First-principles data

Q: What does r²SCAN give for strontium palladium germanide (SrPd₂Ge₂) (I4/mmm, No. 139)?
A: The lattice constant a is 4.402 Å, the lattice constant c is 10.28 Å, the density is 7.432 g/cm³, the mean distance to the nearest neighbour is 2.697 Å and the shortest distance between two atoms is 2.525 Å.
In experiments on it, a = 4.422, c = 10.131 Å (ThCr2Si2 type, polycrystal, powder X-ray diffraction).

Q: What does PBE0@PBE give for ordered MoS₀.₅Se₁.₅ (C2/m, No. 12)?
A: The calculated smallest direct gap is 2.364 eV.

Task: estimate the PBE result for NdMn6Si5Ge (P6mm).
Answer: formation energy -0.38 eV/atom

Task: estimate the TPSS result for ordered MoS₀.₅Te₁.₅ (P3m1, No. 156).
Answer: calculated widest gap near the Fermi level 0.245 eV and calculated gap between filled and empty levels 0.245 eV

Q: What does rev-vdW-DF2 give for a freestanding sheet of ordered Sn₀.₅Ge₀.₅S₀.₅Se₀.₅ (P2₁/m, No. 11) (1L)?
A: The cleavage energy is 0.45 J/m2.

Q: What does PBEsol give for the (010) surface of Pt2S2SeTe (Cm) (7.5 Å film)?
A: The density of states within about 0.2 eV of the Fermi level is 0.561 states/eV per atom.

Q: What does PET-OMat-S (machine-learned potential) give for the (112̄0) surface of ordered In₀.₅Ga₀.₅As (P3m1, No. 156) (6.2 Å thick layer)?
A: The surface energy is 0.43 J/m2.

Q: What does PBEsol give for Ti_Nb (next to 6 N) in CN₂Nb₃ (P6̄m2, No. 187) (substituted fraction x = 1/12)?
A: The lattice constant a is 2.959 Å, the lattice constant c is 8.501 Å, the mean distance from the doped site to its 6 nearest neighbours is 2.188 Å and the change in volume per atom is -0.795 %.

Q: What does LDA give for the (100) surface of Ga-Pb-Sn compound GaPb₂Sn₂ (P2/c, No. 13) (6.1 Å thick layer) (remark: doubtful)?
A: The density of states within about 0.2 eV of the Fermi level is 0.305 states/eV per atom.

Task: estimate the r²SCAN result for ordered Ga₀.₂₅Al₀.₇₅Sb₀.₅As₀.₅ (Amm2, No. 38).
Answer: volume 26.0 Å³/atom

Q: What does PBEsol give for lanthanum platinum silicide (LaPt₂Si₂) (I4/mmm, No. 139)?
A: The lattice constant a is 4.238 Å and the lattice constant c is 9.968 Å.

Task: estimate the LDA result for the (112̄0) surface of ordered Hg₀.₅Zn₀.₅Se₀.₅Te₀.₅ (R3m, No. 160) (8.6 Å thick layer) (remark: doubtful: it includes the strain energy of another functional's geometry).
Answer: surface energy 0.35 J/m2

Q: What does HSE06@PBE give for Al₅AsIn₂P₃Sb₃ (Cm, No. 8)?
A: The calculated band gap is 1.26 eV.

Q: What does PET-OMAD-S (machine-learned potential) give for scandium aluminum nitride (Sc₅AlN₆) (P31m, No. 157)?
A: The shear modulus (Hill average) is 74.35 GPa, the Young's modulus (Hill average) is 193.7 GPa, the highest zone-centre vibration of the computed cell is 661.2 cm⁻¹, the Poisson's ratio (Hill average) is 0.303, the longitudinal speed of sound in a polycrystal is 8.448 km/s and the transverse speed of sound in a polycrystal is 4.492 km/s.

Task: estimate the PBEsol+D3(BJ) result for the (110) surface of zinc-blende GaSb (10.8 Å thick layer) (remark: doubtful: it includes the strain energy of another functional's geometry).
Answer: surface energy 0.83 J/m2

Q: What does r²SCAN+D3(BJ) give for Bi substituting for Se in TaWS2Se2 (P-6m2) (1 in 8) (remark: doubtful)?
A: The density of states within about 0.4 eV of the Fermi level is 0.432 states/eV per atom.

Q: What does SevenNet-l3i5 (machine-learned potential) give for In4As3N (P-43m)?
A: The highest zone-centre vibration of the computed cell is 365.9 cm⁻¹ and the energy of mixing from InAs and InN in the F-43m structure is 116.2 meV/atom.

Task: estimate the PET-OMat-S (machine-learned potential) result for the (010) surface of RuCoNi (P21/m) (6.4 Å film).
Answer: surface energy 2.48 J/m2

Task: estimate the r²SCAN result for the (112̄0) surface of CGe₆Si (P3m1, No. 156) (9.6 Å thick layer).
Answer: electron affinity 4.52 eV

Q: What does PBEsol give for the (010) surface of hafnium titanium carbide (Hf₂TiC₃) (Immm, No. 71) (4.5 Å thick layer)?
A: The mean distance to the nearest neighbour is 2.149 Å, the distance between the film's outermost nuclei is 2.292 Å and the shortest distance between two atoms is 2.071 Å.

Task: estimate the MS2 result for the (100) surface of ordered Ga₀.₈Al₀.₂P₀.₈As₀.₂ (Imm2, No. 44) (7.8 Å thick layer).
Answer: ionization energy 5.53 eV

Q: What does PBE+D3(BJ) give for As substituting for Se in InGa3SeS3 (P3m1) (1 in 4) (remark: doubtful: the moment doesn't fit the electron count, so bands are partly filled on this k-mesh)?
A: The calculated widest gap near the Fermi level is 0.570 eV and the calculated gap between filled and empty levels is 0.000 eV.

Q: What does PBEsol give for Nᵢ⁰ in hafnium zirconium titanium nitride (HfZr₃Ti₂N₆) (Cm, No. 8) (cell size N_atoms = 36)?
A: The density of states within about 0.4 eV of the Fermi level is 0.346 states/eV per atom.

Q: What does PBE give for SnSi4C5 (P3m1)?
A: The lattice constant a is 3.194 Å and the lattice constant c is 13.16 Å.

Task: estimate the r²SCAN+rVV10 result for strontium bismuth oxide (SrBi₂O₆) (P3̄1m, No. 162).
Answer: formation energy -1.55 eV/atom

Task: estimate the vdW-DF-C09 result for V_N⁰ (site 1 of 4) in ordered Ge₁.₅Si₁.₅N₄ (Imm2, No. 44) (28-atom simulation cell, with respect to the elemental phases) (remark: doubtful: it includes the strain energy of another functional's geometry).
Answer: formation energy 4.33 eV

Task: estimate the PBE result for Lu4SeS3 (Pm-3m).
Answer: bulk modulus 97 GPa

Q: What does SevenNet-l3i5+D3(BJ) (machine-learned potential) give for Ga₃S₂Se (C2/m, No. 12)?
A: The shear modulus (Hill average) is 13.91 GPa and the Young's modulus (Hill average) is 37.23 GPa.

Task: estimate the MACE-MPA-0 (machine-learned potential) result for ordered EuSe₀.₅S₀.₅ (P4/mmm, No. 123).
Answer: energy of mixing from EuS and EuSe in the Fm-3m structure 25.70 meV/atom

Q: What does PBEsol give for the (11-20) surface of V2STe2 (P-6m2) (3.8 Å film)?
A: The calculated band gap is 0.00 eV.

Task: estimate the PBEsol result for the (101̄0) surface of cesium calcium bromide (CsCaBr₃) (P6₃/mmc, No. 194) (6.7 Å thick layer).
Answer: ionization energy 6.12 eV

Q: What does SCAN give for a neutral Sb vacancy (site 2 of 4) in a sheet of Ge2Sb4Se3Te5 (28-atom cell, from the pure elements) (remark: doubtful: it includes the strain energy of another functional's geometry)?
A: The formation energy is 0.84 eV.